DFT results

unsupported 6-cation-layer slab model of the rutile (P42/mnm) SnO2 (100) surface, both in-plane lattice parameters strained by -2%, bare faces by PBEsol on r²SCAN+rVV10 geometries (remark: not checked against measurements) -> γ_surf (mean of both faces, relative to the equally strained crystal) 1.23 J m-2, energy relative to the bulk rutile (P42/mnm) phase without strain 406.5 meV per cation, energy of the equally strained crystal that it was cut from relative to the bulk rutile (P42/mnm) phase without strain 32.7 meV per cation, absolute vacuum-level difference between the two surfaces 0.00 eV
antiparallel CdBr2/InSe heterobilayer with AbbA BaC stacking (CdBr2 on top), stacking notation starts at the bottom, capitals mark anions, common in-plane lattice imposed on the layers by optB86b-vdW (remark: not checked against measurements; sensitive to the choice of valence shells) -> spacing of the atomic planes bounding the van der Waals gap 3.130 Å
gas-phase dissociative electron attachment e⁻ + Cu(OMe) → Cu⁻ + OCH3 by B2GP-PLYP-D3(BJ)//ωB97X-D3(BJ) (remark: not checked against measurements) -> thermochemical threshold at 0 K 1.44 eV
bare tungsten(110), reaction HfCl4 → HfCl3* + Cl* at a full inhibitor layer of (dimethylamino)trimethylsilane (bound by SiMe3(NMe2) → SiC5H14N* + ½ H2; 2.0 per nm²), less one molecule per cell,, 1.48 nm² of surface per supercell by r²SCAN+rVV10 -> d(Hf–Cl) of the reacting pair at the TS 3.10 Å, d(Cl–W) of the reacting pair at the TS 2.62 Å
gaseous GeMe2(tBu), name: (tert-butyl)dimethylgermanium by PBE0-D3(BJ)//ωB97X-D3(BJ) (remark: not checked against measurements) -> VIE 7.03 eV, first adiabatic ionization energy 6.10 eV, EA (vertical) 0.54 eV, EA (adiabatic) 1.21 eV, vertical detachment energy of the anion 1.70 eV
one Cs atom on free-standing monolayer 1H-WS2 with two S vacancies, one in each face and as close as they can be, at the transition state for passing through by r²SCAN+rVV10 -> d_⊥ from the sheet mid-plane 0.00 Å, Bader charge on the Cs atom 0.36 e, atomic moment of cesium by Hirshfeld analysis 0.11 μB, total magnetic moment 1 μB, nearest-neighbor Cs–W distance 2.51 Å, nearest-neighbor Cs–S distance 3.35 Å
the aqueous cleavage of the Si-N bond of Si(NH2)3-N(CH3)SiH3 (a cluster model of SiCN) by acid hydrolysis with H3O⁺, 3 further explicit waters, etchant at 1 mol/L, associative path by ωB97M-V/C-PCM//B3LYP-D4 (remark: this method missed its lab check) -> Gibbs free energy of the third intermediate (adduct) relative to the separated reactants at 25 °C -79.6 kJ mol⁻¹, Gibbs energy of the fourth transition state relative to the separated reactants (Si-O forms and 2 H transfers, 25 °C) -10.4 kJ/mol, relative Gibbs energy of intermediate 4 (adduct, 25 °C, separated reactants taken as zero) -91.8 kJ mol⁻¹, free energy of intermediate 5 (adduct) at 25 °C with respect to the separated reactants -50.3 kJ mol⁻¹, Gibbs energy of the sixth transition state relative to the separated reactants (H transfer, 25 °C) -49.9 kJ/mol, free energy of the sixth intermediate, an adduct, with respect to the isolated reactants at 25 °C -63.4 kJ mol⁻¹
Ba-doped tetragonal (P42/nmc) Hf0.25Zr0.75O2 with Ba on 6.25% of cation sites and compensating vacancies on 3.12% of O sites, σ = 0, single SQS configuration, Zr23Hf7Ba2O62 by PBEsol (remark: the same calculation in r2SCAN+rVV10 missed its lab check; the tetragonal cell is distorted, and is tetragonal only on average; linear only in small fields) -> direction-averaged clamped-strain static permittivity 38.4, ε_min^S (static, smallest principal value) 30.8, intermediate principal value of the clamped static dielectric tensor 37.4, largest principal low-frequency dielectric constant, clamped (fixed strain) 47.1